Compound, Symmetry, Method, Energy of formation [eV per atom]
LaLuY2O6 (lanthanum lutetium yttrium oxide), I-42m, DFT (PBEsol), -3.23